Compound	Symmetry	System	Theory	Remark	Result
ZnTi3C2 MAX phase	-	-	PET-MAD-S 1.6 (machine-learned potential)	-	lowest Γ-point phonon frequency excluding acoustic modes (imaginary reported as negative) 58.23 cm^-1
SrCuPdGa2	I-4m2	-	DFT (PBEsol)	-	bulk elastic modulus 73 GPa
AgCuAu2Sc2	I4/mmm	-	PET-MAD-S 1.6 (machine-learned potential)	-	volume per atom 17.7 Å³/atom
Ta3NbCo4Ge4	P-43m	+1% uniaxial strain along [110], other dimensions held	hybrid DFT (HSE06)	without LO-TO splitting	maximum zone-center phonon frequency (no LO-TO splitting) 321 cm^-1